Computed values

trigonal ordered In₀.₅Ga₀.₅S (P3m1, no. 156) / rev-vdW-DF2 / ΔHf: -0.64 eV/atom
orthorhombic Co5 Cu1 Ni2 (Cmmm, no. 65), lattice fixed to that of Pt₂Co₅Cu / LDA / magnetic moment: 1.19 μB/atom
tetragonal As3 Ba2 Pd4 Sb1 (P4̄m2, no. 115) / WC (remark: doubtful: it includes the strain energy of another functional's geometry) / ΔHf: -0.81 eV/atom
trigonal Al3 As1 In1 Sb3 (P3m1, no. 156) / PET-OMat-S (machine-learned potential) / bulk modulus B0: 48 GPa